Computed values

Q: What does RPA, on RPBE's structures give for the Zr₆GaN₄(001) surface (space group Cmcm)?
A: The RPA adsorption energy of CO is -2.62 eV.

Q: What does r2SCAN meta-GGA give for Co₂Fe₇ (space group P3̄m1)?
A: The calculated density is 8.19 g/cc, the decomposition energy ΔEd (compound minus competing phases) is 11 meV per atom, the atomisation energy per atom is 4.79 eV/atom and the density of states at the Fermi energy is 0.33 per eV per atom.

Task: estimate the r²SCAN, averaged at 300 K, over all directions result for ordered Mg₀.₈Hg₀.₂S (space group Cmc2₁).
Answer: mean hole effective mass mh* 2.76 m0

Task: estimate the r²SCAN+rVV10 result for gamma-Ta₂Ba₄O₉ (space group P6₃/m).
Answer: ΔHf -3.3 eV/atom